Computed values

compound  system  theory  remark  C$_Q$(¹¹⁵In) [MHz]  site spin magnetisation (Voronoi-cell integration) [electrons]
c-indium oxide  H-C pair (H$_\text{i}$–C$_\text{O}$), charge 0, spin 1/2, about C1 symmetry, nucleus: In with 5 O at 2.14 to 2.26 Å and 1 C at 2.20 Å, 2.2 Å from the atom with the most spin  PBEsol on HSE06 geometries  this charge is never the stable one  -265  0.011